With PET-OMAD-S+D3(BJ) (machine-learned potential), we obtain for I8BrCl3 (P1) a bulk modulus of 12 GPa.
With MACE-MPA-0 (machine-learned potential), we obtain for Ga3AlN3P (R3m) a bulk modulus of 110 GPa.
With rVV10, we obtain for Pt2BrCl5I2 (Cm) a bulk modulus of 31 GPa.
With PBEsol, we obtain for Au2In2BiSb (R3m) a bulk modulus of 74 GPa.
Calculations on CaPb2Te3 (Immm) with PET-OMat-S (machine-learned potential) yield a bulk modulus of 38 GPa.
With PBEsol, we obtain for ordered Si0.5Ge0.3Sn0.2 (R3m) a bulk modulus of 69 GPa.
With GFN1-xTB (tight binding), we obtain for ordered GaP0.6As0.4 (Cm) a bulk modulus of 64 GPa.
Calculations on CaPtPb2O6 (Cmmm) with MACE-MPA-0 (machine-learned potential) yield a bulk modulus of 90 GPa.